The (010) surface of Fe2HfSi2 (Pbcm) (10.4 Å film) was studied in vdW-DF-C09 (remark: doubtful), where its work function equals 4.06 eV.